C2H7GdO8S (space group P-1) / r2SCAN+rVV10 / Bader volume averaged over Gd sites 13.8 Å^3 / Bader volume averaged over H sites 3.1 Å^3 / Bader volume averaged over C sites 7.4 Å^3 / Bader volume averaged over O sites 14.7 Å^3 / Bader volume averaged over S sites 3.4 Å^3